MgZnO2 in Pmc21, interstitial Cl, an ordered alloy, in the growth that favours it most, with chemical potentials relative to the elements of -1.2 eV for Cl | r2SCAN with HSE06 band edges (remark: a lower state may be missing; the guest may have taken a host atom's site; not checked against measurements) | defect formation energy of the +1 charge state for EF at the valence band edge 1.92 eV | defect formation energy of the 0 charge state for EF at the valence band edge 4.21 eV | defect formation energy of the -1 charge state for EF at the valence band edge 6.55 eV
LiNbO3-type lithium tantalate, Fe interstitial (Fe_i), under the most favourable growth conditions for the dopant, Δμ_Fe = 0 eV relative to the elemental phase | r2SCAN with HSE06 band edges (remark: a lower state may be missing; an unsure finite-size correction; not checked against measurements) | defect formation energy of the +6 charge state for EF at the valence band edge -11.80 eV
wurtzite cadmium selenide, F interstitial (F_i), chemical potentials referenced to the elemental phases | HSE06 (remark: a lower state may be missing; not checked against measurements) | defect formation energy of the +1 charge state for EF at the valence band edge -1.64 eV
triclinic ordered GeSe0.25S0.75 in P-1, No. 2, Pt interstitial (Pt_i), alloy with ordered site occupancies, growth conditions best suited to forming the defect, μ_Pt − μ_Pt(elemental) = -1.48 eV | r2SCAN+rVV10 with HSE06 band edges (remark: a lower state may be missing; not converged with the cell's size; not checked against measurements) | defect formation energy of the +3 charge state for EF at the valence band edge 1.47 eV
alpha-germanium selenide, Sb substitutional on Ge (Sb_Ge), chemical potentials referenced to the elemental phases | HSE06 (remark: not checked against measurements) | defect formation energy of the +1 charge state for EF at the valence band edge -0.26 eV
rhombohedral PZT 50/50 in R3m, No. 160, Co substitutional on Zr (Co_Zr), under the most favourable growth conditions for the dopant, Δμ_Co = -1.77 eV and Δμ_Zr = -9.04 eV relative to the elemental phases | r2SCAN with HSE06 band edges (remark: not checked against measurements) | defect formation energy of the +4 charge state for EF at the valence band edge -0.41 eV | defect formation energy of the +2 charge state for EF at the valence band edge 0.24 eV | defect formation energy of the +1 charge state for EF at the valence band edge 0.52 eV | defect formation energy of the 0 charge state for EF at the valence band edge 1.06 eV | defect formation energy of the -1 charge state for EF at the valence band edge 2.01 eV | defect formation energy of the -2 charge state for EF at the valence band edge 3.75 eV
rhombohedral LaAlO3 in R-3c, Co on Al's site, with the pure elements as reservoirs | HSE06 (remark: not converged with the cell's size; a hybrid suits this metal reservoir poorly; not checked against measurements) | defect formation energy of the +2 charge state for EF at the valence band edge 3.80 eV
tetragonal barium titanate, Sr substitutional on Ba (Sr_Ba), under the most favourable growth conditions for the dopant, Δμ_Sr = -5.08 eV and Δμ_Ba = -4.86 eV relative to the elemental phases | r2SCAN with HSE06 band edges (remark: the perfect host is probably unstable at 0 K; not checked against measurements) | defect formation energy of the 0 charge state for EF at the valence band edge 0.09 eV | midgap formation energy 0.09 eV
cubic ordered In0.25Al0.75P in P-43m, No. 215, Na substitutional on Al (Na_Al), alloy with ordered site occupancies, growth conditions best suited to forming the defect, μ_Na − μ_Na(elemental) = -0.77 eV, μ_Al − μ_Al(elemental) = -1.24 eV | r2SCAN with HSE06 band edges (remark: not checked against measurements) | defect formation energy of the +1 charge state for EF at the valence band edge 2.77 eV | defect formation energy of the 0 charge state for EF at the valence band edge 3.03 eV | defect formation energy of the -2 charge state for EF at the valence band edge 4.91 eV | midgap formation energy 2.51 eV
cubic ordered AlSb0.75As0.25 in P-43m, No. 215, B substitutional on Sb (B_Sb), alloy with ordered site occupancies, growth conditions best suited to forming the defect, μ_B − μ_B(elemental) = -0.1 eV, μ_Sb − μ_Sb(elemental) = -0.48 eV | r2SCAN+rVV10 with HSE06 band edges (remark: not converged with the cell's size; not checked against measurements) | defect formation energy of the -1 charge state for EF at the valence band edge 3.06 eV
2H-WSe2 in P63/mmc, interstitial Mo, in the growth that favours it most, with chemical potentials relative to the elements of -0.45 eV for Mo | r2SCAN+rVV10 with HSE06 band edges (remark: a lower state may be missing; not checked against measurements) | defect formation energy of the -4 charge state for EF at the valence band edge 12.10 eV
cubic ordered Mg0.125Zn0.875Se in F-43m, No. 216, Cr interstitial (Cr_i), alloy with ordered site occupancies, growth conditions best suited to forming the defect, μ_Cr − μ_Cr(elemental) = 0 eV | r2SCAN with HSE06 band edges (remark: a lower state may be missing; not checked against measurements) | defect formation energy of the +2 charge state for EF at the valence band edge -0.51 eV | defect formation energy of the +1 charge state for EF at the valence band edge 0.33 eV | midgap formation energy 1.58 eV
YAG (YAG), Fe interstitial (Fe_i), under the most favourable growth conditions for the dopant, Δμ_Fe = 0 eV relative to the elemental phase | r2SCAN with HSE06 band edges (remark: a lower state may be missing; not checked against measurements) | defect formation energy of the +2 charge state for EF at the valence band edge -2.51 eV | defect formation energy of the +1 charge state for EF at the valence band edge 1.70 eV | defect formation energy of the 0 charge state for EF at the valence band edge 7.31 eV | defect formation energy of the -1 charge state for EF at the valence band edge 12.95 eV | defect formation energy of the -2 charge state for EF at the valence band edge 19.53 eV | midgap formation energy 3.74 eV
Ga3AlP4 in P-43m, K on Ga's site, an ordered alloy, in the growth that favours it most, with chemical potentials relative to the elements of -0.84 eV for K and -0.66 eV for Ga | r2SCAN with HSE06 band edges (remark: not converged with the cell's size; not checked against measurements) | defect formation energy of the +2 charge state for EF at the valence band edge 4.48 eV | defect formation energy of the +1 charge state for EF at the valence band edge 4.13 eV | defect formation energy of the 0 charge state for EF at the valence band edge 4.46 eV | defect formation energy of the -1 charge state for EF at the valence band edge 5.32 eV | defect formation energy of the -2 charge state for EF at the valence band edge 6.61 eV | midgap formation energy 4.18 eV
Zn4SeS3 in P-43m, interstitial C, an ordered alloy, with the pure elements as reservoirs | HSE06 (remark: a lower state may be missing; not checked against measurements) | defect formation energy of the -1 charge state for EF at the valence band edge 7.65 eV
bixbyite lanthanum oxide, N interstitial (N_i), chemical potentials referenced to the elemental phases | HSE06 (remark: a lower state may be missing; not checked against measurements) | defect formation energy of the -3 charge state for EF at the valence band edge 12.30 eV
GaAl7N8 in Cm, interstitial Ar, an ordered alloy, in the growth that favours it most, with chemical potentials relative to the elements of 0 eV for Ar | r2SCAN with HSE06 band edges (remark: a lower state may be missing; not checked against measurements) | defect formation energy of the +1 charge state for EF at the valence band edge 8.39 eV | defect formation energy of the 0 charge state for EF at the valence band edge 9.82 eV | midgap formation energy 9.82 eV
monoclinic BiSbTe3 in P2/m, No. 10, Ag interstitial (Ag_i), alloy with ordered site occupancies, growth conditions best suited to forming the defect, μ_Ag − μ_Ag(elemental) = -0.01 eV | r2SCAN+rVV10 with HSE06 band edges (remark: an unsure finite-size correction; a lower state may be missing; not checked against measurements) | defect formation energy of the +1 charge state for EF at the valence band edge 0.15 eV | defect formation energy of the -1 charge state for EF at the valence band edge 1.57 eV | midgap formation energy 0.46 eV
cubic ordered In0.25Al0.75As in P-43m, No. 215, Na substitutional on Al (Na_Al), ordered structure, atoms exchanged with the bulk elements | HSE06 (remark: not converged with the cell's size; not checked against measurements) | defect formation energy of the -1 charge state for EF at the valence band edge 3.55 eV
indium antimonide, K interstitial (K_i), under the most favourable growth conditions for the dopant, Δμ_K = -1.1 eV relative to the elemental phase | r2SCAN+rVV10 with HSE06 band edges (remark: an unsure finite-size correction; a lower state may be missing; not checked against measurements) | defect formation energy of the +1 charge state for EF at the valence band edge 0.75 eV | midgap formation energy 0.93 eV
HfZrO4 in Cmmm, Li on Zr's site, in the growth that favours it most, with chemical potentials relative to the elements of -2.77 eV for Li and -9.04 eV for Zr | r2SCAN with HSE06 band edges (remark: the host itself is unstable; the chemical potentials are unsure; not checked against measurements) | defect formation energy of the +2 charge state for EF at the valence band edge 3.31 eV | defect formation energy of the +1 charge state for EF at the valence band edge 4.20 eV | defect formation energy of the 0 charge state for EF at the valence band edge 5.31 eV | defect formation energy of the -1 charge state for EF at the valence band edge 6.62 eV | defect formation energy of the -3 charge state for EF at the valence band edge 8.43 eV | midgap formation energy 0.48 eV
zinc-blende ZnS in F-43m, interstitial N, in the growth that favours it most, with chemical potentials relative to the elements of -1.03 eV for N | r2SCAN with HSE06 band edges (remark: a lower state may be missing; not checked against measurements) | defect formation energy of the +1 charge state for EF at the valence band edge 3.57 eV | defect formation energy of the 0 charge state for EF at the valence band edge 4.77 eV | defect formation energy of the -1 charge state for EF at the valence band edge 7.15 eV | defect formation energy of the -2 charge state for EF at the valence band edge 11.02 eV | midgap formation energy 4.77 eV
ferroelectric LiNbO3 in R3c, Cd on Li's site, in the growth that favours it most, with chemical potentials relative to the elements of 0 eV for Cd and -2.25 eV for Li | r2SCAN with HSE06 band edges (remark: not checked against measurements) | defect formation energy of the +1 charge state for EF at the valence band edge -2.98 eV | midgap formation energy -0.47 eV
triclinic ordered GeSe0.75S0.25 in P-1, No. 2, Pd interstitial (Pd_i), alloy with ordered site occupancies, growth conditions best suited to forming the defect, μ_Pd − μ_Pd(elemental) = -0.94 eV | r2SCAN+rVV10 with HSE06 band edges (remark: a lower state may be missing; not checked against measurements) | defect formation energy of the +2 charge state for EF at the valence band edge 0.77 eV | defect formation energy of the +1 charge state for EF at the valence band edge 1.04 eV | defect formation energy of the 0 charge state for EF at the valence band edge 1.21 eV | midgap formation energy 1.21 eV
1T-HfS2 in P-3m1, B on S's site, with the pure elements as reservoirs | HSE06 (remark: not converged with the cell's size; an unsure finite-size correction; not checked against measurements) | defect formation energy of the +5 charge state for EF at the valence band edge 0.12 eV
cubic ordered Ga0.25Al0.75P in P-43m, No. 215, Cd substitutional on Ga (Cd_Ga), alloy with ordered site occupancies, growth conditions best suited to forming the defect, μ_Cd − μ_Cd(elemental) = -0.07 eV, μ_Ga − μ_Ga(elemental) = -0.78 eV | r2SCAN with HSE06 band edges (remark: not checked against measurements) | defect formation energy of the +1 charge state for EF at the valence band edge 1.27 eV | defect formation energy of the 0 charge state for EF at the valence band edge 1.42 eV | defect formation energy of the -1 charge state for EF at the valence band edge 1.66 eV | midgap formation energy 0.51 eV
bixbyite scandium oxide, K substitutional on Sc (K_Sc), 8a site, 6-fold coordinated by O, average neighbour distance 2.12 Å, at the chemical potentials giving the lowest formation energy, μ_K = -1.91 eV and μ_Sc = -8.01 eV referenced to the elements | r2SCAN with HSE06 band edges + a polaron self-interaction correction (remark: not converged with the cell's size; not checked against measurements) | defect formation energy of the -1 charge state for EF at the valence band edge 5.58 eV
rhombohedral bismuth telluride, W interstitial (W_i), under the most favourable growth conditions for the dopant, Δμ_W = 0 eV relative to the elemental phase | r2SCAN+rVV10 with HSE06 band edges (remark: a lower state may be missing; not checked against measurements) | defect formation energy of the 0 charge state for EF at the valence band edge 3.54 eV | defect formation energy of the -1 charge state for EF at the valence band edge 4.68 eV | defect formation energy of the -2 charge state for EF at the valence band edge 5.73 eV | defect formation energy of the -3 charge state for EF at the valence band edge 6.58 eV | defect formation energy of the -4 charge state for EF at the valence band edge 7.85 eV | midgap formation energy 2.68 eV
cubic ordered AlSb0.125As0.875 in F-43m, No. 216, Nb substitutional on Al (Nb_Al), ordered-alloy host, Wyckoff position 16e, coordinated by 4 As atoms (mean bond length 2.48 Å), growth limit most favourable to the defect, Δμ(Nb) = -0.73 eV, Δμ(Al) = -0.4 eV vs. the elemental phases | r2SCAN with HSE06 band edges (remark: not checked against measurements) | defect formation energy of the +2 charge state for EF at the valence band edge 1.78 eV | defect formation energy of the +1 charge state for EF at the valence band edge 1.83 eV | defect formation energy of the 0 charge state for EF at the valence band edge 2.31 eV | defect formation energy of the -1 charge state for EF at the valence band edge 4.25 eV | midgap formation energy 2.31 eV
orthorhombic silicon carbodiimide nitride in Aea2, No. 41, La substitutional on Si (La_Si), μ_La = -5.03 eV and μ_Si = -2.98 eV, referenced to the elements | r2SCAN with HSE06 band edges (remark: the host itself is unstable; the chemical potentials are unsure; not converged with the cell's size; not checked against measurements) | defect formation energy of the +2 charge state for EF at the valence band edge 3.60 eV | defect formation energy of the -1 charge state for EF at the valence band edge 5.16 eV | defect formation energy of the -2 charge state for EF at the valence band edge 10.54 eV | midgap formation energy 2.27 eV
α-quartz germanium dioxide, Pd substitutional on Ge (Pd_Ge), under the most favourable growth conditions for the dopant, Δμ_Pd = -0.08 eV and Δμ_Ge = -3.08 eV relative to the elemental phases | r2SCAN with HSE06 band edges (remark: not converged with the cell's size; an unsure finite-size correction; not checked against measurements) | defect formation energy of the +4 charge state for EF at the valence band edge 0.27 eV | defect formation energy of the +3 charge state for EF at the valence band edge 0.30 eV
zinc-blende InP in F-43m, vanadium (V, which isn't a vacancy) on In's site, in the growth that favours it most, with chemical potentials relative to the elements of -1.68 eV for V and -0.52 eV for In | r2SCAN+rVV10 with HSE06 band edges (remark: the defect may not keep this charge in a larger cell; not checked against measurements) | defect formation energy of the +2 charge state for EF at the valence band edge 1.58 eV